Cd2MgSTe2 (space group Imm2) by hybrid DFT (HSE06) → computed VBM–CBM gap 1.90 eV
chalcopyrite lithium selenoindate (101) (space group I-42d) by r²SCAN+rVV10 → surface energy σ 0.58 J m⁻²